compound & symmetry & theory & result \\
\hline
NaNbS6 & #9 & r2SCAN & electron density of states mass 7.2 m_e; effective density of conduction states at 300 K 4.8e+20 per cm³; distance to the next conduction band 0.14 eV; hole mass 3.8 m_e; hole density of states mass 5.5 m_e; effective density of valence states at 300 K 3.2e+20 per cm³ \\
Zn7O2(AsO6)(AsO4) & #74 & r2SCAN + SOC & valence spin splitting 0.00 meV; valence spin splitting coefficient α 0.00 eV Å; conduction spin splitting 0.00 meV; conduction spin splitting coefficient α 0.00 eV Å \\